* 4H-SiC (P63mc), S on C's site next to vanadium (V, which isn't a vacancy) on Si's site, 4H polytype, charge 0, spin 3/2, on the quasi-cubic site of C and the quasi-cubic site of Si, about Cs symmetry, nucleus: C with 3 Si at 1.81 to 1.83 Å and 1 V at 2.04 Å, 2.04 Å from the atom with the most spin, mean of 2 alike: DD-PBE0 on HSE06 geometries isotropic HFCC for ¹³C -8.61 MHz, b(¹³C) (where A∥ = a + 2b) -0.84 MHz, net spin within the atom's Voronoi cell 0.043 electrons